Computed values

Within r2SCAN-D4/SMD//B3LYP-D4, the splitting of Sn(OH)2F-OSn(OH)3 (SnO2 model cluster) at the Sn–O bond by H2O2 (its O–O bond remaining unbroken) under aqueous conditions (3 further explicit waters, etchant at 1 mol/L, a path on which the metal first binds the new group) (remark: this method missed its lab check; includes the metal's uptake of water; the metal may hold too few waters; forms with a further bridge, which can be much lower, were left out) is found to have a G_rel of the reactant complex (RC) at 25 °C, with the infinitely separated reactants set to zero of -99.1 kJ mol⁻¹, a G(TS1) − G(separated reactants) for Sn–O formation at 25 °C of -84.0 kJ mol⁻¹, a Gibbs free energy of the first intermediate (bond intact, new non-water ligand on the metal) relative to the separated reactants at 25 °C of -113.4 kJ mol⁻¹, a TS2 free energy referenced to the free reactants (H-transfer step, T = 25 °C) of -92.1 kJ mol⁻¹, a Gibbs free energy of the second intermediate (bond intact, new non-water ligand on the metal) relative to the separated reactants at 25 °C of -119.2 kJ mol⁻¹ and a Gibbs energy of the third activated complex (breaking of the Sn-O bond and transfer of H) minus that of the separated reactants at 25 °C of -70.0 kJ mol⁻¹. Within PBE0-D3(BJ)/SMD//B3LYP-D4, the aqueous cleavage of the Cd-Te bond of Cd(OH)(H2O)2-TeH (a cluster model of CdTe) by HF (3 further explicit waters, etchant at 1 mol/L, a path on which the metal first binds the new group) (remark: this method missed its lab check; a structure keeps a stray imaginary mode; includes the metal's uptake of water; the metal may hold too few waters) is found to have a G_rel of the reactant complex (RC) at 25 °C, with the infinitely separated reactants set to zero of -39.8 kJ mol⁻¹, a G(TS1) − G(separated reactants) for Cd–F formation at 25 °C of -19.6 kJ mol⁻¹, a free energy at 25 °C of the intermediate with the bond unbroken and a new non-aqua ligand on the metal centre, relative to the isolated reactants of -40.0 kJ mol⁻¹, a Gibbs energy of TS II relative to the separated reactants, Cd–O bond formation and Cd–Te bond cleavage, 25 °C of 35.6 kJ mol⁻¹ and a product-complex free energy at 25 °C, referenced to the free reactants of 19.9 kJ mol⁻¹. the cleavage of the Ge-H bond of GeH(SiH3)2-H (a cluster model of SiGe) by HF2⁻ with NH4⁺ in aqueous solution (3 further explicit waters, etchant at 1 mol/L, its parts already together, direct path with no adduct) was studied in PBE0-D3(BJ)/SMD//B3LYP-D4 (remark: this method missed its lab check), where its G_rel of the reactant complex (RC) at 25 °C, with the infinitely separated reactants set to zero equals 26.5 kJ mol⁻¹, its G(TS) − ΣG(isolated reactants) at 25 °C for Ge–F formation and Ge–H scission with H transfer equals 132.1 kJ mol⁻¹ and its product-complex free energy at 25 °C, referenced to the free reactants equals 38.6 kJ mol⁻¹. Within ωB97M-V/C-PCM//B3LYP-D4, NH4⁺-assisted Si–Ge cleavage by aqueous HF2⁻ in the Si(GeH3)3-GeH3 model of SiGe (3 further explicit waters, etchant at 1 mol/L, its parts already together, direct path with no adduct) (remark: this method missed its lab check) is found to have a G_rel of the reactant complex (RC) at 25 °C, with the infinitely separated reactants set to zero of 53.0 kJ mol⁻¹, a ΔG_TS1 vs. isolated reactants (Si-F forms, Si-Ge breaks, H transfer, 25 °C) of 122.5 kJ mol⁻¹, a Gibbs free energy change from the separated reactants to the bond-cleaved intermediate bearing a new group on the central atom at 25 °C of 116.9 kJ mol⁻¹, a TS2 free energy referenced to the free reactants (H-transfer step, T = 25 °C) of 121.8 kJ mol⁻¹ and a product-complex free energy at 25 °C, referenced to the free reactants of 8.0 kJ mol⁻¹. OH⁻ attack on Si(SiH3)3–Cl (molecular model of silicon after a halogen etch) in water with rupture of the Si–Cl bond (2 further explicit waters, etchant at 1 mol/L, direct path with no adduct) was studied in ωB97M-V/SMD//B3LYP-D4 (remark: this method missed its lab check), where its G_rel of the reactant complex (RC) at 25 °C, with the infinitely separated reactants set to zero equals 29.9 kJ mol⁻¹ and its product-complex free energy at 25 °C, referenced to the free reactants equals -84.3 kJ mol⁻¹. the aqueous cleavage of the Si-O bond of SiF3-OH by water (helped by H3PO4) (3 further explicit waters, etchant at 1 mol/L, associative path) was studied in ωB97M-V/C-PCM//B3LYP-D4 (remark: this method missed its lab check), where its G_rel of the reactant complex (RC) at 25 °C, with the infinitely separated reactants set to zero equals 10.6 kJ mol⁻¹, its G(TS1) − G(separated reactants) for Si–O formation at 25 °C equals 50.1 kJ mol⁻¹, its Gibbs free energy at 25 °C of adduct intermediate Int1 referenced to the infinitely separated reactants equals 18.3 kJ mol⁻¹, its relative Gibbs energy of TS2 (2 H transfers, 25 °C, separated reactants = 0) equals 28.6 kJ mol⁻¹, its second-intermediate free energy referenced to the free reactants (adduct, 25 °C) equals 13.5 kJ mol⁻¹ and its Gibbs free energy of the third intermediate (adduct) relative to the separated reactants at 25 °C equals 17.8 kJ mol⁻¹. the scission of the germanium–oxygen bond in Ge(OH)3-OSiH3 (a molecular model for the oxide of SiGe) by HF in water (no further explicit waters, etchant at 1 mol/L, associative path) was studied in LC-ωPBE-D3(BJ)/SMD//B3LYP-D4 (remark: this method missed its lab check), where its G_rel of the reactant complex (RC) at 25 °C, with the infinitely separated reactants set to zero equals 5.9 kJ mol⁻¹, its G_rel of the Ge–F bond-forming, H-transfer transition state TS1 (25 °C, zero at separated reactants) equals 71.0 kJ mol⁻¹, its Gibbs free energy at 25 °C of adduct intermediate Int1 referenced to the infinitely separated reactants equals -6.1 kJ mol⁻¹, its TS2 free energy referenced to the free reactants (H-transfer step, T = 25 °C) equals 72.0 kJ mol⁻¹, its second-intermediate free energy referenced to the free reactants (adduct, 25 °C) equals 11.5 kJ mol⁻¹ and its free energy of the third transition state (Ge-O bond breaking) with respect to the isolated reactants at 25 °C equals 12.1 kJ mol⁻¹. the aqueous cleavage of the Mo-O bond of MoO2(OH)-OMoO2OH (a cluster model of MoO3) by HF2⁻ (6 further explicit waters, etchant at 1 mol/L, a path on which the metal first binds the new group) was studied in LC-ωPBE-D3(BJ)/SMD//B3LYP-D4 (remark: this method missed its lab check; includes the metal's uptake of water; the metal may hold too few waters; forms with a further bridge, which can be much lower, were left out), where its G_rel of the reactant complex (RC) at 25 °C, with the infinitely separated reactants set to zero equals -20.7 kJ mol⁻¹, its G(TS1) − G(separated reactants) for Mo–F formation at 25 °C equals -7.0 kJ mol⁻¹, its Gibbs free energy of the first intermediate (bond intact, new non-water ligand on the metal) relative to the separated reactants at 25 °C equals -41.7 kJ mol⁻¹, its free energy of the Mo–F bond-forming/H-transfer transition state TS2 at 25 °C relative to the reactants at infinite separation equals -22.1 kJ mol⁻¹, its Gibbs free energy of the second intermediate (bond intact, new non-water ligand on the metal) relative to the separated reactants at 25 °C equals -50.9 kJ mol⁻¹ and its free energy of the third transition state (Mo-O bond breaking) with respect to the isolated reactants at 25 °C equals -21.8 kJ mol⁻¹.